rutile germanium dioxide (P4_2/mnm), interstitial Co (Co(i)) diffusion, path: the lowest for long-range travel along one line, charge +3 | PBEsol (remark: a change of spin could lower the barrier; a rival form or path lies close; not checked against measurements) | migration volume ΔVm = ∂Em/∂P: -1.3 Å³ | strain derivative of the migration barrier for biaxial strain in the (001) plane (tensile positive): 324 meV/% | lower limit over orientations of the slope of hopping barrier versus tensile strain, uniaxial loading along [100]: 73 meV/% | largest (most positive) strain coefficient of the migration energy among orientations, under uniaxial tension along [100]: 87 meV/%
baddeleyite (zirconia), Ta substituting for Zr paired with the H interstitial (Ta(Zr)–H(i)), charge +1, spin 1/2, about C1 symmetry, nucleus: O with 1 H at 1.92 Å, 1 Ta at 2.06 Å and 2 Zr at 2.10 to 2.17 Å, 2.06 Å from the atom with the most spin | HSE06 (remark: this charge is never the stable one) | ¹⁷O hyperfine coupling (Axx + Ayy + Azz)/3: 3.95 MHz | anisotropic ¹⁷O hyperfine coupling constant b (A∥ = a + 2b): -3.24 MHz | CQ(¹⁷O): -1.73 MHz | electric field gradient asymmetry parameter: 0.34 | spin-up minus spin-down electron count in the atom's Voronoi cell: 0.036 electrons | PAW-sphere s spin population of the atom: -0.001 electrons
second intermediate in the aqueous cleavage of the Si-C bond of SiF3-CH2F (a cluster model of a low-k film, as made or after a plasma) by HF2⁻, 3 further explicit waters, etchant at 1 mol/L, associative path; at this point: adduct | ωB97M-V/SMD//B3LYP-D4 | Wiberg bond index (WBI) for the Si-C bond to the departing group: 0.67 | net atomic charge of the silicon centre from intrinsic atomic orbitals: 1.90 e | IAO charge on the leaving C: -0.38 e
GaSb(110) surface without adsorbates, reaction Sb(CH3)3(g) → Sb(CH3)2* + CH3* (dissociative adsorption; Sb(CH3)2 goes to the Sb atom and CH3 to the Ga atom) at two bonded surface atoms (bare Ga and bare Sb), 1.58 nm² simulation cell | r2SCAN+rVV10 | formed Sb-Sb bond length in the final state (FS): 2.87 Å | C–Ga distance for the bond formed in the reaction, in the product: 1.97 Å
CH3OH adsorbed on the Rh(211) surface with 1.7 preadsorbed EtCp ligands per nm², periodic surface cell of 1.78 square nanometres | optB88-vdW//rev-vdW-DF2 (remark: the same calculation in rev-vdW-DF2 missed its lab check on clean surfaces) | ΔE_ads (negative for stable adsorption): -0.82 eV
amorphous Ga-Zn oxide (Ga:Zn = 2:1), Ga atom (bonded to 4 O; 2.71 Å from the defect) at an O vacancy holding one H (charge +1; as H on metal; the missing O was bonded to 3 Ga; nearest metals Ga at 1.6 Å, Ga at 2.2 Å, Ga at 2.7 Å, Zn at 3.2 Å and Ga at 3.5 Å) | HSE06 on r2SCAN geometries (remark: such values missed their lab check; a learned potential made the glass) | ⁷¹Ga NMR quadrupolar coupling parameter C_Q: 42.7 MHz
I loss from SiH2I2* to give SiH2I* and I* on the Si-terminated (111) facet of NiSi2 already carrying 15.6 Ni adatoms per nm², periodic surface cell of 1.15 square nanometres | rev-vdW-DF2 (remark: this method missed its lab check on clean surfaces' barriers) | reverse barrier referenced to the products adsorbed separately: 0.78 eV | apparent activation barrier, referenced to the gas-phase reactant: -2.59 eV
monoclinic InGaZnO4 (IGZO) (P2/m), Li substituting for Zn paired with Sn substituting for In (Li(Zn)–Sn(In)), cation-ordered structure, In site coordinated by 6 O, average distance 2.19 Å, total magnetic moment 2 μB for q = +2 and 1 μB for q = +1 | HSE06 (remark: the pair isn't bound at some charges; one charge would lose its carrier to a band; such values missed their lab check) | effective phonon energy ħΩ in charge state +2, along the +2/+1 configuration coordinate: 27 meV | lattice relaxation energy in charge state +1, starting from the relaxed structure of charge state +2: 1.17 eV | Huang–Rhys factor for lattice relaxation after the charge-state change +2 → +1, evaluated in charge state +1: 31 | effective phonon energy ħΩ in charge state +1, along the +2/+1 configuration coordinate: 33 meV | emission linewidth at 0 K for electron capture by the +2 charge state: 0.52 eV
bare Si(100), with buckled dimers (p(2×2)), one impact of a neutral 35 eV Ar atom, incident along the normal, aimed at a point 0.1 Å from the middle of the widest gap between the top atoms, on a line that passes 2.00 Å from Si 1.4 Å below the top and 0.10 Å from Si 2.7 Å below the top, slab at 0 K, depths below the host's highest atom, negative above it | r2SCAN molecular dynamics (remark: the slab is thin for this impact; one trajectory, not a mean) | projectile depth in the 1 fs snapshot: -2.17 Å | projectile depth in the 6 fs snapshot: -1.52 Å | projectile depth in the 11 fs snapshot: -0.87 Å | projectile depth in the 16.1 fs snapshot: -0.22 Å | projectile depth in the 21.3 fs snapshot: 0.43 Å | projectile depth in the 26.9 fs snapshot: 1.07 Å
wet-etch reaction in which aqueous HF2⁻ breaks the Si-Si bond of silicon modeled as a Si(OH)3-SiH(SiH3)2 cluster, 3 additional explicit water molecules, 1 M etchant, associative mechanism | ωB97M-V/SMD//B3LYP-D4 (remark: this method missed its lab check) | reactant complex (RC) electronic energy relative to infinitely separated reactants: -57.1 kJ/mol | electronic energy of the first saddle point (Si–F bond formation) measured from the separated reactants: -22.5 kJ/mol | electronic energy of adduct IM1 with respect to the separated reactants: -46.9 kJ/mol | electronic energy at the second saddle point (breaking Si···Si bond) with the separated reactants taken as zero: -26.6 kJ/mol | electronic energy change from the isolated reactants to the second intermediate (bond cleaved, center bearing a new group): -63.5 kJ/mol | electronic energy of TS3 (H transfer) relative to the separated reactants: -44.8 kJ/mol
(2×1)-reconstructed Ge(100) surface with each dimer atom capped by a single F, etch step (*Ge)GeF3 + F2(g) → *GeF + GeF4(g) (F2 breaking the last Ge-Ge back bond; once the site has reacted with 2 F2), lateral cell size: 1.28 nm² | HSE06-D3(BJ)//r2SCAN+rVV10 (remark: its k-points omit Γ, so the gap may be too wide; may include the relief of strain in an etched pit) | calculated Eg (thin slab with surface states, after the step, any gaseous product desorbed): 1.82 eV | position of the slab's highest occupied electronic level after the step and loss of any gaseous product (vacuum level set to zero): -7.64 eV | slab LUMO energy vs. vacuum after reaction, with any gas-phase product removed: -5.82 eV
CHOH adsorbed on Ir(111) precovered with 3.1 acac per nm², 1.61 nm² cell, acac: acetylacetonate | rev-vdW-DF2 (remark: this method missed its lab check on clean surfaces; the layer rearranges into a lower form than its reference; the layer has a lower arrangement that the search missed; the search may have missed a lower arrangement of the layer) | E_form (ref. CH4(g), H2O(g), H2(g)): 1.90 eV
the aqueous cleavage of the Si-H bond of SiH2(CH3)-H (a cluster model of hydrogen-rich SiC or SiCO) by water, 3 further explicit waters, in pure water, direct path with no adduct | B3LYP-D4/C-PCM (remark: this method missed its lab check) | free energy rise between the two structures that determine the ωB97M-V barrier (25 °C): 150.9 kJ/mol
SiGe (space group F-43m) doped with 3.7×10²⁰ cm⁻³ V occupying 1.56% of the Ge sublattice, ordered alloy, periodically repeated neutral dopants, lattice constants fixed at the undoped r2SCAN values, no SOC | r2SCAN (remark: not checked against measurements) | Fermi level depth below the valence band maximum (undoped host, rigid-band approximation, same hole concentration): 0.190 eV | D(EF) for rigid bands of the pure host at matched hole density: 3e+21 per eV per cm³
BPSG with an atomic ratio B:P:Si = 3:2:14 (modeled as Si28B6P4O75), reaction P-O + CH3OH → P-OCH3 + H-O of one molecule with one P-O bond, at a representative 1.59 Å P–O bond, attacked P coordinated by 4 O, leaving O by 1 P and 1 Si, P–O–Si angle 129° | PBE0-D3(BJ) on r2SCAN+rVV10 geometries (remark: not checked against measurements; the glass is a bond-switching model) | pre-reactive complex energy relative to the separated reactants (free molecule and empty glass): 0.13 eV
layered hexagonal (held flat) AlN with Ga on 4.17% of the cation sites and Gd on 4.17% of the cation sites, stress-free, one quasi-random Al44Ga2Gd2N48 cell | r2SCAN+rVV10 (remark: not checked against measurements) | E − Ewz: 246.0 meV per formula unit